Calculated properties

We ran DFT-LDA on CoNi7 (Fm-3m) and found that its formation enthalpy is 0.01 eV/atom. When C4 Ca1 Hg1 N4 S4 (I-4, no. 82) is calculated with r2SCAN+SOC, the formation enthalpy is -0.18 eV/atom. When Pt6 Ti1 W1 (P-6m2, no. 187) is calculated with hybrid DFT (HSE06), the formation enthalpy is -0.65 eV/atom. We ran HSE06+D3(BJ) on C2H3HgClN (P21/m, no. 11) (remark: doubtful: it includes the strain energy of another functional's geometry) and found that its formation enthalpy is 0.05 eV/atom. When Al5 Cu1 Ta2 (P4/mmm, no. 123) is calculated with hybrid DFT (HSE06) (remark: doubtful: it includes the strain energy of another functional's geometry), the formation enthalpy is -0.24 eV/atom. We ran DFT (PBEsol) on Ca3 Ge1 N3 (R-3, no. 148) and found that its formation enthalpy is -0.93 eV/atom. We ran DFT (r2SCAN) on Bi3 In4 P1 (P-43m, no. 215) and found that its formation enthalpy is -0.10 eV/atom. When Cu3 Rh6 Si2 Sn1 (Immm, no. 71) is calculated with DFT (PBEsol), the formation enthalpy is -0.50 eV/atom. We ran hybrid DFT (HSE06) on NbWCuAl3 (R3m) and found that its formation enthalpy is -0.29 eV/atom. When Si2 Ta2 Ti1 Zr1 (I4mm, no. 107) is calculated with DFT (r2SCAN), the formation enthalpy is -0.65 eV/atom. We ran DFT (PBEsol) on B1 In1 N4 Sc2 (Pm, no. 6) and found that its formation enthalpy is -0.88 eV/atom. We ran hybrid DFT (HSE06) on Ni2 Sn3 (P-3m1, no. 164) and found that its formation enthalpy is -0.08 eV/atom. When Pb6Bi3IBr2 (C2/m) is calculated with DFT (PBEsol), the formation enthalpy is -0.30 eV/atom. We ran hybrid DFT (HSE06) on S4 Se6 Sn3 Ti2 (P3m1, no. 156) (remark: doubtful: it includes the strain energy of another functional's geometry) and found that its formation enthalpy is -0.72 eV/atom. We ran DFT (PBEsol) on Au1 Ga2 Zr1 (P4/mmm, no. 123) and found that its formation enthalpy is -0.59 eV/atom. When InBNP (Pmc21) is calculated with DFT (PBEsol), the formation enthalpy is -0.16 eV/atom. We ran PET-OMat-S+D3(BJ) (machine-learned potential) on Cl4 S1 Sc4 Se3 (Fmm2, no. 42) and found that its formation enthalpy is -2.06 eV/atom. When La1 N1 Ni2 P1 (Cmcm, no. 63) is calculated with optB86b-vdW (remark: doubtful: it includes the strain energy of another functional's geometry), the formation enthalpy is -0.96 eV/atom. When Cl1 Cs1 F1 (I4/mmm, no. 139) is calculated with DFT-LDA, the formation enthalpy is -2.07 eV/atom. When Pt2 S5 Se1 Zr1 (P3m1, no. 156) is calculated with vdW-DF3-opt2, the formation enthalpy is -0.88 eV/atom. We ran vdW-DF-C09 on As1 Li1 Sn1 (P3m1, no. 156) and found that its formation enthalpy is -0.33 eV/atom. When Ga2 In2 Se3 Te1 (R3m, no. 160) is calculated with SevenNet-l3i5+D3(BJ) (machine-learned potential), the formation enthalpy is -0.45 eV/atom. We ran PBEsol+D3(BJ) on Cu8SF6 (R-3) (remark: doubtful: it includes the strain energy of another functional's geometry) and found that its formation enthalpy is -0.72 eV/atom. We ran MACE-MPA-0 (machine-learned potential) on Cd1 Ir3 Mg2 Ru3 Ti3 (Imm2, no. 44) and found that its formation enthalpy is -0.48 eV/atom. When Mg2 S1 Se3 Te1 Zn3 (Cm, no. 8) is calculated with hybrid DFT (HSE06), the formation enthalpy is -1.01 eV/atom. We ran DFT (r2SCAN) on CaMg5Bi4 (P-3m1) and found that its formation enthalpy is -0.51 eV/atom. We ran hybrid DFT (HSE06) on Cu1 I5 Na4 (Immm, no. 71) and found that its formation enthalpy is -1.20 eV/atom. When Mo1 N3 Ta1 W1 (R3, no. 146) is calculated with GAM, the formation enthalpy is 0.17 eV/atom. When Al2 Pd2 Ta1 V1 (P-4m2, no. 115) is calculated with SCAN, the formation enthalpy is -0.37 eV/atom. When Hg3 Mg3 Se4 Te2 (P3m1, no. 156) is calculated with PET-OMat-S (machine-learned potential), the formation enthalpy is -0.65 eV/atom. We ran DFT (PBEsol) on Cl6 In1 K3 (R-3, no. 148) and found that its formation enthalpy is -1.69 eV/atom. We ran DFT-LDA on Fe1 Mn2 Sn3 (Cmmm, no. 65) and found that its formation enthalpy is -0.03 eV/atom.